Simulation summary

We ran optB86b-vdW on monoclinic Hf2CoNiSi4 [Pm, monoclinic] and found that its mean density of states in a window of roughly ±0.4 eV centred on EF is 0.350 states/eV per atom.

We ran LDA on the P(S) defect (next to 6 Y) in trigonal SrY2S3 [P-3m1, trigonal] (on 1 of 12 sublattice sites) and found that its mean density of states in a window of roughly ±0.4 eV centred on EF is 0.299 states/eV per atom.

We ran LDA on monoclinic Ba8CuGa2 [C2/m, monoclinic] and found that its mean density of states in a window of roughly ±0.4 eV centred on EF is 0.979 states/eV per atom.

When a neutral N vacancy (site 1 of 2) in Sc2N [R-3m] (24-atom cell) is calculated with BEEF-vdW, the mean density of states in a window of roughly ±0.4 eV centred on EF is 0.951 states/eV per atom.

When the neutral V(Rh) defect (4-fold site) in cubic Yb4Rh7Ge6 [Im-3m, cubic] (34 atoms/cell) is calculated with TASK (remark: 4f moments left out), the mean density of states in a window of roughly ±0.4 eV centred on EF is 0.328 states/eV per atom, the total spin magnetic moment of the cell is 0.011 Bohr magnetons and the max. atomic spin moment ms is 0.001 Bohr magnetons.

We ran r2SCAN on the neutral Ir(Fe) defect (next to 4 Fe and 4 Ir) in cubic TiFe2Ir [F-43m, cubic] (32 atoms/cell) and found that its mean density of states in a window of roughly ±0.4 eV centred on EF is 0.479 states/eV per atom, its spin polarization P close to the Fermi level is -19.45 %, its total spin magnetic moment of the cell is 38.33 Bohr magnetons and its max. atomic spin moment ms is 3.057 Bohr magnetons.

We ran HSE06 on tetragonal Ca2Ir2GaSi [P4mm, tetragonal] and found that its mean density of states in a window of roughly ±0.4 eV centred on EF is 0.328 states/eV per atom.

When V4MnIr5 [P4/mmm] is calculated with PBEsol+SOC, the mean density of states in a window of roughly ±0.4 eV centred on EF is 1.073 states/eV per atom and the maximum absolute site-resolved orbital moment m_orb is 0.029 Bohr magnetons.

We ran r2SCAN on the neutral Li(P) defect in orthorhombic LiEuPSe4 [Ama2, orthorhombic] (28 atoms/cell) and found that its mean density of states in a window of roughly ±0.4 eV centred on EF is 0.651 states/eV per atom, its spin polarization P close to the Fermi level is 83.81 %, its total spin magnetic moment of the cell is 26 Bohr magnetons and its max. atomic spin moment ms is 6.674 Bohr magnetons.

We ran r2SCAN on a neutral O interstitial in Y3O [P6322] (24-atom cell) and found that its mean density of states in a window of roughly ±0.4 eV centred on EF is 1.024 states/eV per atom.

We ran r²SCAN+SOC on Pb substituting for Sn (site 6 of 8) in Au5Cu3Sn8 [P3m1] (1 in 24) and found that its mean density of states in a window of roughly ±0.4 eV centred on EF is 0.331 states/eV per atom.

When Mg substituting for Nb in A15 Nb3Ge [Pm-3n] (16.7% Mg) is calculated with HSE06, the mean density of states in a window of roughly ±0.4 eV centred on EF is 0.508 states/eV per atom.